{"formula": "Ta3WMo2", "sg": "P4/mmm, tetragonal", "xc": "r2SCAN+SOC", "remark": "doubtful: it includes the strain energy of another functional's geometry", "formation energy [eV per atom]": -0.2}